The P_i defect in ordered Hf0.5Zr0.5O2 (space group P21, monoclinic) (alloy with ordered site occupancies) was studied in HSE06 (remark: a lower state may be missing; this method missed its lab check), where its highest stable charge state equals 5 e.